Simulation summary

Compound; Symmetry; Case; Functional; Mean distance from Cl to its 6 nearest neighbours [Å]
BrClIn2; Pmmn; superlattice period 4 + 4; PBEsol; 3.154